PET-OMat-S (machine-learned potential) run on zirconium indium nitride Zr3InN [Pm-3m, no. 221] finished: lowest optical phonon at the zone centre (negative if imaginary) = 134.3 cm⁻¹